At the HSE level, Cr substituting for Mg (site 1 of 2) in Mg3V2O8 (space group Cmce) (1 in 6) shows a substitution energy of 2.1 eV. According to r²SCAN+rVV10, a tellurium atom occupying an indium lattice site in hexagonal YInO3 (space group P63cm) (site fraction 1/6) has a substitution energy of 3.9 eV. At the DFT-LDA level, Ti5In4Al (space group P4/mmm) shows an electronic DOS in a window of about ±0.2 eV centered on the Fermi energy of 0.900 states/eV per atom. According to PET-OMAD-S (machine-learned potential), the (010) surface of SrMgSn (space group Pnma) (t_film = 4.9 Å) has an E_surf of 0.7 J m-2. According to AM05, Li2BeGeSe4 (space group I-4) has an E_f of -0.8 eV/atom. At the DFT-LDA level, a neutral Ga vacancy (site 6 of 6) in Ga6AlSb7 (space group Cm) (42-atom cell, from the pure elements) (remark: doubtful: it includes the strain energy of another functional's geometry) shows a defect formation energy of 2.3 eV. According to LDA+SOC, Pt substituting for Pd in PdAl2 (space group Fm-3m) (6.25% Pt) (remark: doubtful) has an electronic DOS in a window of about ±0.4 eV centered on the Fermi energy of 0.343 states/eV per atom. At the MACE-MPA-0 (machine-learned potential) level, Zr5RuFe4 (space group P4/mmm) (remark: without LO-TO splitting) shows a top zone-centre optical mode of 237 cm^-1. According to r²SCAN, the neutral gold vacancy (5-fold site) in Sr2MgAu3Ga4 (space group P-4m2) (pure-element reservoirs, 30-atom supercell) (remark: doubtful: it includes the strain energy of another functional's geometry) has a defect formation energy of 1.5 eV. At the PBEsol+SOC level, the (100) surface of FePd2Ni5 (space group I4/mmm) (t_film = 3.6 Å) shows a calculated E_gap of 0.0 eV. At the GGA-PBEsol level, a silicon atom occupying a nickel lattice site in Zr3NiO (space group Cmcm) (site fraction 1/6) shows a substitution energy of -0.6 eV. At the GGA-PBEsol level, the neutral oxygen vacancy (3-fold site) in clinopyroxene NaInGe2O6 (pure-element reservoirs, 40-atom supercell) shows a defect formation energy of 3.2 eV. According to EAM (force field), W3Ta3Al2 (space group Pmm2) has a polycrystalline shear modulus in the Voigt-Reuss-Hill approximation of 82.67 GPa, a polycrystalline Young's modulus (Hill) of 219.6 GPa, a Γ-point frequency of the computational cell's topmost phonon branch of 275.6 cm^-1, a ν_VRH of 0.328, a polycrystalline P-wave velocity of 4.880 km s⁻¹ and a v_t (polycrystal) of 2.469 km s⁻¹. At the HSE level, the (110) surface of Hf3Se (space group Cmcm) (t_film = 10.1 Å) shows a calculated E_gap of 0.0 eV. At the r²SCAN level, the (010) surface of GeSe (space group Imm2) (t_film = 15.8 Å) shows an E_surf of 0.2 J m-2. At the PET-OMat-S (machine-learned potential) level, the (100) surface of IrCo2 (space group C2/m) (t_film = 8.9 Å) shows an E_surf of 2.6 J m-2.